hexagonal intermetallic LaFe$_3$Pb$_2$ (P6/mmm) (at 3 GPa) was studied in PBEsol, where its net moment equals 1.02 μB per atom. rhombohedral tantalum vanadium molybdenum carbide TaVMoC$_2$ (R3m) (+4.5% uniaxial strain along [1-100]) was studied in PBE, where its theoretical band gap equals 0.00 eV. cubic aluminum gallium phosphide AlGa$_3$P$_4$ (P$\bar{4}$3m) (+2.4% biaxial strain in the (001) plane) was studied in PBE (remark: doubtful), where its mean electron mass equals 0.32 electron masses. cubic lithium rhodium arsenide LiRh$_2$As (Fm$\bar{3}$m) was studied in PET-OMat-S (machine-learned potential), where its lowest optical phonon at the zone centre (negative if imaginary) equals 170.7 cm⁻¹. Within PBE+D3, CaGeSi (R3m) is found to have a density of states within about 0.2 eV of the Fermi level of 0.198 states/eV per atom and a mean Fermi velocity of 4.280 10⁵ m/s. orthorhombic Ti$_2$Cl$_3$I$_3$ (Amm2) (-0.5% uniaxial strain along [100]) was studied in optB88-vdW, where its theoretical band gap equals 0.00 eV. tetragonal intermetallic Fe$_3$Pt$_2$Co$_3$ (P$\bar{4}$m2) was studied in revPBE, where its net moment equals 1.77 μB per atom. CdHgSSe (P3m1) was studied in Stillinger-Weber (force field), where its lowest optical phonon at the zone centre (negative if imaginary) equals 38.79 cm⁻¹.